According to Meep, on r2SCAN+U, IrVO5 in #15 (gap: HSE06, wavelength: 339, period: 137, width: 41, height: 205) has an extinction ratio of the wire grid at 339 nm of 24.6 dB and a WGP transmission T (λ = 339 nm) of 46 %.